{"formula": "Cu5O8", "sg": "F-43m, no. 216", "xc": "MACE-MPA-0 (machine-learned potential)", "longitudinal sound speed in the polycrystalline material [km/s]": 5.458, "S-wave velocity of the polycrystalline material [km/s]": 2.341, "Debye temperature derived from elastic moduli [K]": 355.5}
{"formula": "β-sodium disulfide", "xc": "DFT (LDA)", "remark": "doubtful", "hole conductivity effective mass (directional harmonic mean) [m_e]": 0.822}
{"formula": "alpha-Sn", "sg": "Fd-3m", "case": "Fe substituting for Sn, 6.25% Fe", "xc": "PBEsol+DMFT", "largest screened d-shell local moment in the paramagnetic phase [μ_B]": 2.707, "highest instantaneous on-site magnetic moment of the d electrons [μ_B]": 2.838}
{"formula": "Ti5Nb2Au", "sg": "I4/mmm, no. 139", "xc": "DFT-HSE06", "density of states within about 0.4 eV of the Fermi energy [states/eV per atom]": 0.997}
{"formula": "Al5As2Sb3", "sg": "R3m", "case": "(11-20) surface, 4.2 Å film", "xc": "DFT-HSE06", "γ_surf [J/m²]": 0.5}
{"formula": "Rb2PBr5", "sg": "I4mm", "case": "(100) surface, 15.4 Å film", "xc": "WC", "remark": "doubtful: it includes the strain energy of another functional's geometry", "γ_surf [J/m²]": 0.1}
{"formula": "ScMn2Ga4", "sg": "I4/mmm", "case": "(101) surface, 7.9 Å film", "xc": "DFT-r2SCAN", "magnetic moment [Bohr magnetons per atom]": 1.0}
{"formula": "InGa4AlP6", "sg": "C2, no. 5", "case": "boron at the gallium position (B_Ga) (site 1 of 4), sublattice concentration 1/12", "xc": "DFT-HSE06", "theoretical maximum gap around the Fermi energy [eV]": 2.183, "theoretical E_gap (HOMO-LUMO) [eV]": 2.183}
{"formula": "MgMn2Cl6", "sg": "C2/m, no. 12", "case": "neutral vacant magnesium site (Va_Mg), calculated in a cell of 36 atoms", "xc": "r2SCAN+rVV10", "remark": "not the ground state", "mean outward displacement of first-shell atoms from the defect site [angstrom]": 0.119, "maximum host-atom displacement [angstrom]": 0.294}
{"formula": "Li3WO3F3", "sg": "R3, no. 146", "xc": "DFT-PBEsol", "ρ_calc [g/cm3]": 5.000, "average nearest-neighbor distance [angstrom]": 1.915, "a-axis lattice constant [angstrom]": 5.062, "cell length c [angstrom]": 13.90, "mean bond length at the Li site for 6-fold coordination [angstrom]": 2.085}
{"formula": "BaIrRhP2", "sg": "I-4m2, no. 119", "xc": "DFT-PBEsol", "remark": "without LO-TO splitting", "highest-frequency Γ mode without LO–TO splitting [1/cm]": 416}
{"formula": "MgPtNiAl", "sg": "F-43m, no. 216", "xc": "DFT-PBEsol", "formation energy [eV/atom]": -0.7}
{"formula": "ordered Ga1.5Al0.5NAs", "sg": "Cm, no. 8", "case": "(010) face, 8.9 Å thick film", "xc": "DFT-r2SCAN", "conduction band minimum below the vacuum level [eV]": 4.3}
{"formula": "CaF2", "sg": "Fm-3m", "case": "(311) surface, 6.5 Å film", "xc": "DFT-HSE06", "theoretical E_g [eV]": 8.1, "measured": "bulk CaF2 (Fm-3m): band gap = 12.6 eV"}
{"formula": "ordered Cd0.75Zn0.25S0.5Te0.5", "sg": "P3m1, no. 156", "xc": "MACE-MPA-0+D3(BJ) (machine-learned potential)", "Hill shear modulus [GPa]": 13.15, "Hill-averaged Young's modulus [GPa]": 36.11, "C11 [GPa]": 63.96, "C12 [GPa]": 38.92, "C13 [GPa]": 33.99, "C33 [GPa]": 84.49}
{"formula": "Cd7Se5Te2", "sg": "I-4m2, no. 119", "case": "neutral vacant selenium site (Va_Se) (site 3 of 3), calculated in a cell of 28 atoms", "xc": "vdW-DF-cx", "theoretical maximum gap around the Fermi energy [eV]": 0.628, "theoretical E_gap (HOMO-LUMO) [eV]": 0.628}